First-principles data

Q: What does r²SCAN-D4//ωB97X-D3(BJ) give for the gas-phase process NbF5·py + e⁻ → NbF5⁻ + py⁺ + e⁻ (py: pyridine) (remark: not checked against measurements)?
A: The thermochemical threshold energy at 0 K is 8.56 eV.

Q: What does HSE06 give for Al-site Cr in ordered AlSb0.125As0.875 (space group F-43m) (an ordered alloy, on the 16e site with 3 As + 1 Sb neighbours at a mean 2.49 Å) (remark: this method missed its lab check)?
A: The highest stable charge is 1 e and the lowest stable charge is -1 e.